DFT results

Crystal; Case; Theory; Remark; Result
mono-F-terminated Si(100)-(2×1) (one F bonded to each dimer atom); "etch step (*Si)2GeF2 → the surface without it + GeF2(g) (GeF2 leaving; once the site has reacted with 1 F2; Ge in place of the reacting Si atom), 1.18 nm² supercell"; transition-state theory on rev-vdW-DF2//r2SCAN+rVV10; "r2SCAN+rVV10 missed its lab check on barriers; the products lie above the transition state"; "log10(k [s⁻¹]) of the activated step at 25 °C -12.6; log10(k [s⁻¹]) of the activated step at 250 °C -1.1; log10(k [s⁻¹]) of the activated step at 600 °C 5.0"
SiO2(101) surface (α-cristobalite) bearing 4.9 OH/nm² as single silanols; "reaction O-Mo(NMe2)3* + H2O → O-Mo(NMe2)2(OH)* + HNMe2 (co-reactant's ligand exchange; following O-H* + Mo(NMe2)4 → O-Mo(NMe2)3* + HNMe2; the grafted Mo is bonded to one O of the surface), 1.63 nm² supercell"; transition-state theory on HSE06-D3(BJ)//r2SCAN+rVV10; "r2SCAN+rVV10 missed its lab check on barriers; a lower path may exist; the products lie above the transition state"; "log₁₀ of the first-order rate constant for reaction from the adsorbed state, in s⁻¹, at 300 °C 9.1; log₁₀ of the first-order rate constant for reaction from the adsorbed state, in s⁻¹, at 400 °C 9.5"